DFT results

NbTa₄W₅ (P4/mmm) was studied in MS1, where its density of states within about 0.2 eV of the Fermi level equals 0.658 states/eV per atom. Cu₃NaO₂ (P-3m1) was studied in DFT-PBEsol (remark: doubtful), where its mean electronic relative permittivity equals 6.252 and its long-wavelength refractive index (mean over directions) equals 2.501. Hg₂SSe₄TeZn₄ (Cm) was studied in optB88-vdW, where its volume equals 26.4 Å³ per atom. Within r2SCANh+SOC, InGa4Al3Sb8 (R3m) is found to have a calculated band gap of 0.60 eV. Within PET-OMat-S (machine-learned potential), H₆Na₂Sn (Fm-3m) is found to have a shear modulus (Hill average) of 4.65 GPa, a Young's modulus (Hill average) of 12.95 GPa, an elastic constant C11 of 23.06 GPa, an elastic constant C12 of 18.31 GPa, an elastic constant C44 of 7.28 GPa and a Poisson's ratio (Hill average) of 0.392. Within r2SCAN0, rock-salt GaN (Fm-3m) (+2% uniaxial strain along [001], other dimensions held) is found to have a calculated band gap of 2.71 eV. In the lab, unstrained GaN (wurtzite, P63mc) shows a band gap of 3.39 eV (298 K). Within BEEF-vdW, MoRu3Si4 (R3) is found to have a density of states within about 0.2 eV of the Fermi level of 0.648 states/eV per atom. Within DFT-PBEsol, RbK3Na4S4 (I4mm) (+3.6% shear strain between [100] and [001]) is found to have a lowest optical phonon at the zone centre (negative if imaginary) of 68.69 cm⁻¹, a mean electronic relative permittivity of 3.621 and a long-wavelength refractive index (mean over directions) of 1.903.